Computed values

crystal, space group, case, method, remark, result
Au4In3Sn3Sb2, Cm, "neutral Sb-on-Au antisite (next to 5 In and 3 Sb), 36-atom cell", mBEEF, -, density of states within about 0.4 eV of the Fermi level 0.399 states/eV per atom
BeAg2SnTe4, I-42m, "Pb substituting for Ag, 1 in 8", SCAN+rVV10, "doubtful: the average over energy may be far from the value at the Fermi level itself, and can even change the other way", density of states within about 0.4 eV of the Fermi level 0.254 states/eV per atom
MgCu₆Al intermetallic, No. 187, "neutral Mg_Cu (site 1 of 2), 24 atoms per supercell", DFT-r2SCAN, -, density of states within about 0.4 eV of the Fermi level 0.294 states/eV per atom
Au₃Ag₈ intermetallic, No. 12, -, DFT-HSE06, -, density of states within about 0.4 eV of the Fermi level 0.225 states/eV per atom
Ti₂NbSi₆ (titanium niobium silicide), No. 21, "neutral Nb_Si (10-fold site), 36 atoms per supercell", r2SCAN+SOC, -, density of states within about 0.4 eV of the Fermi level 0.355 states/eV per atom
MgNi₂AsO₆, No. 146, -, DFT-r2SCAN, -, density of states within about 0.4 eV of the Fermi level 0.224 states/eV per atom; spin polarisation near the Fermi level 99.67 %; largest spin moment on one atom 1.472 μB
Mg₂In₉Ga intermetallic, No. 123, "Zn_Mg, substituted fraction x = 1/4", DFT-r2SCAN, -, density of states within about 0.4 eV of the Fermi level 0.386 states/eV per atom
Ti₃Ga intermetallic, No. 223, "neutral Ti_Ga, 32 atoms per supercell", DFT-PBEsol, -, density of states within about 0.4 eV of the Fermi level 1.266 states/eV per atom
La₂SnGe₂ (lanthanum tin germanide), No. 127, "neutral Sn_Ge, 30 atoms per supercell", DFT-r2SCAN, -, density of states within about 0.4 eV of the Fermi level 0.429 states/eV per atom
ZrBi, P213, "neutral Bi-on-Zr antisite, 32-atom cell", DFT-PBEsol, -, density of states within about 0.4 eV of the Fermi level 0.520 states/eV per atom
Ta₂W₂Mo₃P₇ (tantalum tungsten molybdenum phosphide), No. 156, -, r2SCAN+SOC, doubtful, density of states within about 0.4 eV of the Fermi level 0.342 states/eV per atom
MgZrCo₄ intermetallic, No. 216, "Sn_Mg, substituted fraction x = 1/4", vdW-DF-cx, -, density of states within about 0.4 eV of the Fermi level 1.291 states/eV per atom; spin polarisation near the Fermi level -44.43 %; net spin moment of the cell 13.82 μB; largest spin moment on one atom 0.991 μB
Sc₃Zn₂Ga intermetallic, No. 164, "neutral Nᵢ, 36 atoms per supercell", DFT-HSE06, -, density of states within about 0.4 eV of the Fermi level 0.469 states/eV per atom
RuCo₂PtAl₄ intermetallic, No. 166, -, DFT-r2SCAN, -, density of states within about 0.4 eV of the Fermi level 0.415 states/eV per atom
Cu₂GeS₃, No. 44, "Pb_Cu, substituted fraction x = 1/10", r2SCAN+rVV10, -, density of states within about 0.4 eV of the Fermi level 0.167 states/eV per atom
Fe₃Sn intermetallic, No. 225, "Zn_Fe (next to 4 Fe and 4 Sn), dopant: Zn, 16.7%", DFT-PBEsol, -, density of states within about 0.4 eV of the Fermi level 0.881 states/eV per atom; spin polarisation near the Fermi level -40.60 %; net spin moment of the cell 11.01 μB; largest spin moment on one atom 2.310 μB
NbW₂MoSe₈ (niobium tungsten molybdenum selenide), No. 8, "neutral V_Se (site 7 of 8), 24 atoms per supercell", r2SCAN+SOC, -, density of states within about 0.4 eV of the Fermi level 0.149 states/eV per atom
1T-NbS₂, -, "N_S, substituted fraction x = 1/18", r2SCAN+rVV10, -, density of states within about 0.4 eV of the Fermi level 0.422 states/eV per atom
Ta2Cu3, I4/mmm, -, DFT-PBEsol, -, density of states within about 0.4 eV of the Fermi level 0.758 states/eV per atom
Y₃CuGa₂Al₃ intermetallic, No. 157, -, r2SCAN+SOC, -, density of states within about 0.4 eV of the Fermi level 0.380 states/eV per atom
Ni₃Cu₂Al intermetallic, No. 147, -, DFT (LDA), -, density of states within about 0.4 eV of the Fermi level 0.917 states/eV per atom
Ga₅Al₃N₆As₂, No. 156, "neutral V_As (next to 4 Ga), 48 atoms per supercell", DFT-r2SCAN, -, density of states within about 0.4 eV of the Fermi level 0.079 states/eV per atom
Si₅C, No. 10, "neutral V_Si (site 5 of 5), 48 atoms per supercell", HSEsol, -, density of states within about 0.4 eV of the Fermi level 0.071 states/eV per atom
Ti₂WMoTe₈ (titanium tungsten molybdenum telluride), No. 187, -, DFT-r2SCAN, -, density of states within about 0.4 eV of the Fermi level 0.315 states/eV per atom
rock salt HfN, No. 225, "Co_Hf, substituted fraction x = 1/16", DFT-PBEsol, -, density of states within about 0.4 eV of the Fermi level 0.439 states/eV per atom
Sc₂NiIn intermetallic, No. 123, "neutral V_In, 32 atoms per supercell", SOGGA11, -, density of states within about 0.4 eV of the Fermi level 0.724 states/eV per atom
ZrPt6Al, P4/mmm, "neutral Zr-on-Pt antisite (next to 4 Al and 8 Pt), 32-atom cell", optPBE-vdW, -, density of states within about 0.4 eV of the Fermi level 0.352 states/eV per atom
RhZnSn intermetallic, No. 216, "Al_Zn, substituted fraction x = 1/8", DFT-HSE06, -, density of states within about 0.4 eV of the Fermi level 0.380 states/eV per atom
cubic BaNbO₃, -, -, DFT-HSE06, -, density of states within about 0.4 eV of the Fermi level 0.195 states/eV per atom
NiAg₂Cu₅ intermetallic, No. 47, "neutral Cᵢ, 32 atoms per supercell", DFT-r2SCAN, -, density of states within about 0.4 eV of the Fermi level 0.351 states/eV per atom
NbWS₃Te, No. 25, "Sb_W (10-fold site), substituted fraction x = 1/4", DFT-HSE06, -, density of states within about 0.4 eV of the Fermi level 0.270 states/eV per atom
ScNiZn₄ intermetallic, No. 51, "La_Sc, substituted fraction x = 1/4", N12, -, density of states within about 0.4 eV of the Fermi level 0.533 states/eV per atom